Q: What does r²SCAN give for Ca2N2Br [C2/c]?
A: The optical dielectric constant (real part, 633 nm) is 3.1 and the absorptive part ε_2 of the complex permittivity for 633 nm light is 0.09.

Q: What does r²SCAN give for MnScSi [P4/nmm]?
A: The CIE 1976 lightness is 75, the CIELAB red-green coordinate a* is -3, the CIE 1976 b* coordinate is 5 and the C* (CIELAB color) is 6.

Q: What does r²SCAN give for CaLaAg3 [Cmcm]?
A: The ρλ figure of merit along the worst transport axis is 23.4 ×10⁻¹⁶ Ω m².

Q: What does r²SCAN give for ZnRhNiHf [F-43m]?
A: The electronic density of states N(E_F) with SO coupling is 0.67 per eV per atom and the cohesive energy E_c including the spin-orbit interaction is 4.93 eV/atom.